DFT results

MgBeSi2N4 [I-4, #82] by r2SCAN => calculated density 3.20 g/cc, formation energy ΔEcp relative to the most competing phases 94 meV atom⁻¹, E_coh per atom 5.54 eV/atom